Calculated properties

Within DFT (PBEsol), Ag1 Au1 Ba1 [No. 12] is found to have a ⟨dNN⟩ of 2.978 Å, an a of 11.71 Å, a b-axis lattice constant of 4.806 Å, a cell parameter along the c axis of 8.267 Å, a conventional-cell β of 134.9 ° and an avg. NN distance at the Ba site (16 neighbors) of 3.707 Å.
Within PET-MAD-S 1.6+D3(BJ) (machine-learned potential), Bi1 P1 Sr2 Zn1 [No. 36] (remark: without LO-TO splitting) is found to have a highest Γ-point phonon frequency of 261 cm⁻¹.
Within DFT (PBEsol), Eu2 Hg1 Se1 Te2 [No. 139] is found to have a density of states N(E) averaged over approximately EF ± 0.2 eV of 2.382 states/eV per atom, a spin polarization near the Fermi level of 93.46 % and a maximum site-projected spin moment of 6.663 Bohr magnetons.
Within hybrid DFT (HSE06), As2 Ge1 Mg2 P2 Si1 [No. 1] (P1 configuration, 58% heteroatomic pairs) is found to have a V/N of 22.6 Å³ per atom.